crystal, symmetry, system, functional, remark, result
trigonal ordered In0.125Ga0.875N, P3m1, "neutral indium on the gallium site (site 7 of 7), 48-atom cell, from the pure elements", DFT-LDA, -, defect formation energy 1.47 eV
Hf2CSn MAX phase, P63/mmc, "neutral Hf vacancy, 32-atom cell, from the pure elements", PW91, doubtful: it includes the strain energy of another functional's geometry, defect formation energy 3.53 eV
hexagonal GeSb4Te7, P-3m1, "neutral O interstitial, 36-atom cell", rev-vdW-DF2, -, largest shift of a host atom 0.497 Å
In8Te4Se3S, -, sheet, r2SCAN meta-GGA, doubtful, electron affinity 3.97 eV
orthorhombic CoNiGeSi, Pmc2_1, "(010) surface, 17.3 Å film", r2SCAN meta-GGA, -, density of states within about 0.2 eV of the Fermi level 0.319 states/eV per atom
half-Heusler TiFeSb, -, "niobium-for-titanium substitution, 1 in 8", GGA-PBE, -, substitution energy 0.18 eV
orthorhombic Cs2ZrPAs, Immm, "(010) surface, 5.3 Å film", PET-OMat-S (machine-learned potential), -, surface energy 0.21 J/m²
trigonal ordered Cd0.25Zn0.75O, P3m1, "nitrogen-for-oxygen substitution (site 3 of 8), 1 in 24", GGA-PBE, "doubtful: the moment doesn't fit the electron count, so bands are partly filled on this k-mesh", net spin moment of the cell 0.750 μB; largest spin moment on one atom 0.239 μB